Calculated properties

crystal	space group	case	functional	remark	mean Fermi velocity [×10⁵ m/s]
Au3 K2	Immm	r2SCAN-optimized geometry with lattice parameters a < b < c	r²SCAN	-	10.2
Li2Pd3B	P4332	r2SCAN structure	r2SCAN + SOC	-	3.59
Ir1 Sc2	Fd3̄m	r²SCAN geometry	LAK	-	1.33
FeB-type YPt	-	structure optimized with r2SCAN, axes chosen so that a > c > b	LAK	-	4.99
Nb4 O6 Sr1	P4/mmm	r²SCAN geometry	HSE06	-	6.11
In4 Sr1	I4/mmm	r²SCAN geometry	r²SCAN	-	10.3
delta-Ni₃Sb	-	r2SCAN cell and atomic positions, with b > c > a	PBEsol	-	4.20
Hf6 Ni1 Sb2	P6̄2m	r²SCAN geometry	LAK	-	4.39
Ir1 Si1 Ti1	Pnma	structure optimized with r2SCAN, axes chosen so that c > a > b	r²SCAN	-	2.25
N1 Re3	P6̄m2	r²SCAN geometry	HSE06	-	7.84
Ga1 Pd1 Y1	Pnma	structure optimized with r2SCAN, axes chosen so that c > a > b	PBEsol	-	4.40
B2 RhZn	-	r²SCAN geometry	LAK	-	8.08
In2 La1 Rh1	Cmcm	r2SCAN cell and atomic positions, with b > c > a	LAK	-	5.80
Ca1 Sn3	Pm3̄m	r²SCAN geometry	LAK	the lattice has imaginary phonons at 295 K in one or more functionals	10.9
Ge1 Nb1 Pt1	Pnma	structure optimized with r2SCAN, axes chosen so that c > a > b	r²SCAN	-	3.10
Ir1 P1 Sr1	P2₁3	r²SCAN geometry	HSE06	-	6.01
Ca1 Ge2 Pt1	Immm	r2SCAN-optimized geometry with lattice parameters a < b < c	PBEsol	-	5.84
Ga5 Zr3	Cmcm	structure optimized with r2SCAN, axes chosen so that c > a > b	PBEsol	-	4.26
Al2Y	Fd-3m	r2SCAN structure	LAK	-	5.35
Pb1 Se2 Ta1	P6̄m2	r²SCAN geometry	LAK	the lattice has imaginary phonons at 295 K in one or more functionals	7.86
Cu1 Si1 Y1	P6₃/mmc	r²SCAN geometry	PBEsol	-	4.37
Ba2 Bi1	I4/mmm	r²SCAN geometry	r2SCAN + SOC	without dispersion, so weakly bound layers or chains may lie too far apart	3.54
Pd2 Si3 Y3	Cmcm	r2SCAN-optimized geometry with lattice parameters a < b < c	r2SCAN + SOC	-	4.37
Al1 Au1 Y1	Pnma	structure optimized with r2SCAN, axes chosen so that c > a > b	r2SCAN + SOC	-	4.37